Nb4Ir4Ga2BiSb (#82), +6.75% shear deformation between [110] and [001] by r2SCAN meta-GGA -> calculated band gap 0.57 eV
MgLa2VO6 (#148) by r2SCAN meta-GGA -> volume 11.9 Å³ per atom